Calculations on Au4SnBi (space group R3) (at p = 8 GPa) with PBE yield a D(E) averaged from about 0.2 eV below to about 0.2 eV above EF of 0.335 states/eV per atom.